| Compound | Space group | Functional | net magnetization [μB per atom] |
|---|---|---|---|
| LuF3 | Pm-3m, no. 221 | r2SCAN | 0.00 |